Computed values

[LC-ωPBE-D3(BJ)/SMD//B3LYP-D4 with no outer waters] aqueous conversion of [NbO(HPO4)(OH)2(H2O)]⁻ (distorted octahedral, singlet, ligand bound by 2 phosphoryl O, protonated at phosphoryl O) to [NbO(H2PO4)(OH)3(H2O)]⁻ (octahedral, singlet, ligand bound by 1 phosphoryl O, protonated at phosphoryl O ×2), balanced by liquid water; ligand, in any protonation state: phosphate (remark: not checked against measurements): Gibbs energy change under standard-state conditions at 25 °C = 21.3 kJ/mol
[LC-ωPBE-D3(BJ)/SMD//B3LYP-D4 with no outer waters] aqueous conversion of [Hf(SO3)(OH)2(H2O)3] (pentagonal bipyramidal, singlet, ligand bound by 2 O) to [Hf(HSO3)(OH)3(H2O)2] (octahedral, singlet, ligand bound by 1 O, protonated at O), balanced by liquid water; ligand, in any protonation state: sulfite (remark: not checked against measurements): Gibbs energy change under standard-state conditions at 25 °C = -3.4 kJ/mol
[PBE0-D3(BJ)/SMD//B3LYP-D4 with no outer waters] aqueous conversion of [CdF(OH)(H2O)3] (distorted trigonal bipyramidal, singlet) to [CdF(OH)(H2O)] (T-shaped, singlet), equation balanced using liquid H2O (remark: not checked against measurements; a structure keeps a stray imaginary mode): Gibbs energy change under standard-state conditions at 25 °C = 5.4 kJ/mol
[ωB97M-V/SMD//B3LYP-D4 with 12 explicit outer waters and a learned potential's vibrations] the aqueous conversion of [Si(C2H2O3)(OH)2(H2O)] (trigonal bipyramidal, singlet, ligand bound by 1 alcohol O and 1 carboxyl O) to [Si(C2H3O3)(OH)3] (tetrahedral, singlet, ligand bound by 1 alcohol O, protonated at carboxyl O), balanced by liquid water; ligand, in any protonation state: glycolate (remark: not checked against measurements; unsure by about 10 kJ/mol): Gibbs energy change under standard-state conditions at 25 °C = 7.0 kJ/mol
[PBE0-D3(BJ)/SMD//B3LYP-D4 with no outer waters] the aqueous conversion of [VO2(C3H4O4)(H2O)3]⁺ (distorted octahedral, singlet, ligand bound by 1 carboxyl O, protonated at carboxyl O ×2) to [VO(C3H4O4)(OH)2(H2O)2]⁺ (octahedral, singlet, ligand bound by 1 carboxyl O, protonated at carboxyl O ×2), balanced by liquid water; ligand, in any protonation state: malonate (remark: not checked against measurements): Gibbs energy change under standard-state conditions at 25 °C = 4.9 kJ/mol
[r2SCAN-D4/SMD//B3LYP-D4 with no outer waters] the aqueous conversion of [Bi(C3H4N2)(OH)(H2O)5]²⁺ (distorted pentagonal bipyramidal, singlet, ligand bound by 1 ring N, protonated at ring N) to [Bi(C3H4N2)(OH)(H2O)4]²⁺ (pentagonal pyramidal, singlet, ligand bound by 1 ring N, protonated at ring N), balanced by liquid water; ligand, in any protonation state: imidazole (remark: not checked against measurements): Gibbs energy change under standard-state conditions at 25 °C = -8.0 kJ/mol
[ωB97M-V/SMD//B3LYP-D4 with no outer waters] aqueous conversion of [Y(HO2)2(H2O)5]⁺ (distorted tricapped trigonal prismatic, singlet, ligand bound by 2 O and 2 OH, protonated at coordinated O ×2) to [Y(HO2)2(H2O)6]⁺ (capped square antiprismatic, singlet, ligand bound by 2 O and 1 OH, protonated at O and coordinated O), balanced by liquid water; ligand, in any protonation state: peroxide (remark: not checked against measurements): Gibbs energy change under standard-state conditions at 25 °C = 14.7 kJ/mol
[ωB97M-V/SMD//B3LYP-D4 with no outer waters] aqueous conversion of [HfF(H2O)7]³⁺ (dodecahedral, singlet) to [HfF(H2O)6]³⁺ (pentagonal bipyramidal, singlet), equation balanced using liquid H2O (remark: not checked against measurements): Gibbs energy change under standard-state conditions at 25 °C = 14.0 kJ/mol
[LC-ωPBE-D3(BJ)/SMD//B3LYP-D4 with no outer waters] the aqueous conversion of [B(O2)(OH)3]²⁻ (tetrahedral, singlet, ligand bound by 1 O) to [BO2(HO2)]²⁻ (trigonal planar, singlet, ligand bound by 1 O, protonated at O), balanced by liquid water; ligand, in any protonation state: peroxide (remark: not checked against measurements): Gibbs energy change under standard-state conditions at 25 °C = 7.2 kJ/mol
[LC-ωPBE-D3(BJ)/SMD//B3LYP-D4 with no outer waters] the aqueous conversion of [Cd(NH2OH)2(H2O)5]²⁺ (distorted pentagonal bipyramidal, singlet, ligand bound by 1 O on N and 1 amine N, protonated at O on N and amine N) to [Cd(NH2OH)2(H2O)3]²⁺ (trigonal bipyramidal, singlet, ligand bound by 2 amine N, protonated at O on N ×2), balanced by liquid water; ligand, in any protonation state: hydroxylamine (remark: not checked against measurements): Gibbs energy change under standard-state conditions at 25 °C = -9.3 kJ/mol
[LC-ωPBE-D3(BJ)/SMD//B3LYP-D4 with no outer waters] the aqueous conversion of [MoO2(H3SiO4)(OH)(H2O)2] (distorted octahedral, singlet, ligand bound by 1 O, protonated at O ×3) to [MoO2(H3SiO4)(OH)] (tetrahedral, singlet, ligand bound by 1 O, protonated at O ×3), balanced by liquid water; ligand, in any protonation state: silicate (remark: not checked against measurements): Gibbs energy change under standard-state conditions at 25 °C = -17.1 kJ/mol
[LC-ωPBE-D3(BJ)/SMD//B3LYP-D4 with no outer waters] aqueous conversion of [Cr(C2H7NO)(H2O)5]³⁺ (octahedral, quartet, ligand bound by 1 alcohol O, protonated at amine N) to [Cr(C2H8NO)(OH)(H2O)4]³⁺ (octahedral, quartet, ligand bound by 1 alcohol OH, protonated at amine N and coordinated alcohol O), balanced by liquid water; ligand, in any protonation state: ethanolamine (remark: not checked against measurements): Gibbs energy change under standard-state conditions at 25 °C = 0.6 kJ/mol
[LC-ωPBE-D3(BJ)/SMD//B3LYP-D4 with no outer waters] aqueous conversion of [Al(C2H5O7P2)(OH)(H2O)3]⁻ (octahedral, singlet, ligand bound by 2 phosphoryl O, protonated at alcohol O and phosphoryl O) to [Al(C2H5O7P2)(OH)(H2O)2]⁻ (trigonal bipyramidal, singlet, ligand bound by 2 phosphoryl O, protonated at alcohol O and phosphoryl O), balanced by liquid water; ligand, in any protonation state: 1-hydroxyethane-1,1-diphosphonate (remark: not checked against measurements): Gibbs energy change under standard-state conditions at 25 °C = 0.3 kJ/mol
[r2SCAN-D4/SMD//B3LYP-D4 with no outer waters] aqueous conversion of [Y(HO2)(OH)(H2O)5]⁺ (distorted dodecahedral, singlet, ligand bound by 1 O and 1 OH, protonated at coordinated O) to [Y(HO2)(OH)(H2O)4]⁺ (pentagonal bipyramidal, singlet, ligand bound by 1 O and 1 OH, protonated at coordinated O), balanced by liquid water; ligand, in any protonation state: peroxide (remark: not checked against measurements): Gibbs energy change under standard-state conditions at 25 °C = -1.6 kJ/mol
[ωB97M-V/SMD//B3LYP-D4 with no outer waters] the aqueous conversion of [Cu(HS)(H2O)4]⁺ (square pyramidal, doublet) to [Cu(HS)(H2O)3]⁺ (square planar, doublet), balanced by liquid water; ligand, in any protonation state: sulfide (remark: not checked against measurements): Gibbs energy change under standard-state conditions at 25 °C = 8.1 kJ/mol
[r2SCAN-D4/SMD//B3LYP-D4 with no outer waters] aqueous conversion of [MnF2(OH)(H2O)]⁻ (distorted tetrahedral, sextet) to [MnF2(OH)]⁻ (trigonal planar, sextet), equation balanced using liquid H2O (remark: not checked against measurements): Gibbs energy change under standard-state conditions at 25 °C = 16.7 kJ/mol
[ωB97M-V/SMD//B3LYP-D4 with no outer waters] aqueous conversion of [Ga(CH3N5)(OH)2(H2O)3]⁺ (octahedral, singlet, ligand bound by 1 ring N, protonated at ring N) to [Ga(CH3N5)(OH)2(H2O)2]⁺ (trigonal bipyramidal, singlet, ligand bound by 1 ring N, protonated at ring N), balanced by liquid water; ligand, in any protonation state: 5-aminotetrazolate (remark: not checked against measurements): Gibbs energy change under standard-state conditions at 25 °C = -11.2 kJ/mol
[r2SCAN-D4/SMD//B3LYP-D4 with no outer waters] aqueous conversion of [YCl2(H2O)6]⁺ (dodecahedral, singlet) to [YCl2(H2O)4]⁺ (octahedral, singlet), equation balanced using liquid H2O (remark: not checked against measurements): Gibbs energy change under standard-state conditions at 25 °C = 17.3 kJ/mol
[PBE0-D3(BJ)/SMD//B3LYP-D4 with no outer waters] aqueous conversion of [Fe(C6H4O2)(OH)(H2O)3] (distorted octahedral, sextet, ligand bound by 2 phenolic O) to [Fe(C6H5O2)(OH)2(H2O)3] (octahedral, sextet, ligand bound by 1 phenolic O, protonated at phenolic O), balanced by liquid water; ligand, in any protonation state: catecholate (remark: not checked against measurements): Gibbs energy change under standard-state conditions at 25 °C = 23.0 kJ/mol
[ωB97M-V/SMD//B3LYP-D4 with no outer waters] aqueous conversion of [Ba(HO2)(H2O)8]⁺ (capped square antiprismatic, singlet, ligand bound by 1 O, protonated at O) to [Ba(HO2)(H2O)6]⁺ (square antiprismatic, singlet, ligand bound by 1 O and 1 OH, protonated at coordinated O), balanced by liquid water; ligand, in any protonation state: peroxide (remark: not checked against measurements): Gibbs energy change under standard-state conditions at 25 °C = -18.9 kJ/mol
[ωB97M-V/SMD//B3LYP-D4 with no outer waters] aqueous conversion of [Cu(C4H5NO4)(H2O)]⁻ (distorted T-shaped, singlet, ligand bound by 1 amine N and 1 carboxyl O) to [Cu(C4H6NO4)(OH)]⁻ (linear, singlet, ligand bound by 1 carboxyl O, protonated at amine N), balanced by liquid water; ligand, in any protonation state: iminodiacetate (remark: not checked against measurements): Gibbs energy change under standard-state conditions at 25 °C = 16.3 kJ/mol
[ωB97M-V/SMD//B3LYP-D4 with 12 explicit outer waters and a learned potential's vibrations] formation of trigonal-bipyramidal [SnCl2(OH)3]⁻(aq) from octahedral [SnCl2(OH)3(H2O)]⁻(aq) (both singlets), equation balanced using liquid H2O (remark: not checked against measurements; unsure by about 10 kJ/mol): Gibbs energy change under standard-state conditions at 25 °C = 29.0 kJ/mol
[r2SCAN-D4/SMD//B3LYP-D4 with no outer waters] aqueous conversion of [TaF4(OH)2]⁻ (octahedral, singlet) to [TaOF4(H2O)]⁻ (octahedral, singlet), equation balanced using liquid H2O (remark: not checked against measurements): Gibbs energy change under standard-state conditions at 25 °C = 11.5 kJ/mol
[PBE0-D3(BJ)/SMD//B3LYP-D4 with no outer waters] aqueous conversion of [NbO(OH)4(H2O)]⁻ (distorted octahedral, singlet) to [NbO2(OH)2]⁻ (tetrahedral, singlet), equation balanced using liquid H2O (remark: not checked against measurements): Gibbs energy change under standard-state conditions at 25 °C = -7.9 kJ/mol